First-principles data

According to r²SCAN on r²SCAN+rVV10 geometries, a Ge atom (in GeH3; bonded to 3 H, and to O of the surface) of reacted GeH4 (split into GeH3 (on O) and H (on Zn)) on clean wurtzite ZnO(10-10) (coverage 0.75 × 10¹⁴ cm⁻²) (remark: other products may be lower) has a Bader charge of Ge (ground state) of 1.58 e, a Bader charge of Ge (with the core hole, counting its charge) of 1.63 e and an adsorbate's gain of Bader electrons with the core hole (which overstates the charge transfer) of 0.38. At the r²SCAN on r²SCAN+rVV10 geometries level, a surface Ge atom (bonded to 3 Si, and to Hf of the adsorbate; 0.2 Å below the adsorbate-free surface's top heavy atom) beside reacted HfCp(NMe2)3 (split into C9H17HfN2 (on Ge) and C2H6N (on Si)) on bare Si₀.₅Ge₀.₅(100) in the p(2×2) buckled-dimer reconstruction (coverage 0.82 × 10¹⁴ cm⁻²) (remark: one random arrangement of the alloy; other products may be lower) shows a Bader charge of Ge (ground state) of -0.45 e and a Bader charge of Ge (with the core hole, counting its charge) of -0.90 e. At the r2SCAN level, Ge on Zr's site next to Ti on Zr's site in monoclinic ZrO2 [P21/c] (charge 0, atom: Ge with 6 O at 1.87 to 2.26 Å, part of the defect) shows a Bader charge of Ge (ground state) of 2.48 e.